Formula	Symmetry	Method	Result
NaLu2RuO6	P21/c	r²SCAN	magnetic moment per atom 0.0 μ_B/atom
monoclinic MgMn3CrO8	Cm	r2SCAN+U	volume increase of the Li-filled structure relative to the unfilled host 1.9 %; average open-circuit voltage (OCV) for Li insertion 3.77 V; mean binding energy of lithium in the interstices 3.77 eV atom⁻¹; E_hull of the Li-filled phase (that phase excluded from the hull) 17 meV atom⁻¹; V_avg for Li intercalation 3.77 V